Compound & Symmetry & Theory & Result \\
\hline
LiKSb₂Se₄ & Cmcm, No. 63 & r2SCAN+rVV10 & mean K Bader volume 21.2 Å3; mean Li Bader volume 3.5 Å3; mean Sb Bader volume 22.6 Å3; mean Se Bader volume 34.8 Å3 \\
Al₂Pt₂La & P4/nmm, No. 129 & r²SCAN & mean La Bader volume 21.1 Å3; mean Pt Bader volume 30.8 Å3; mean Al Bader volume 7.4 Å3 \\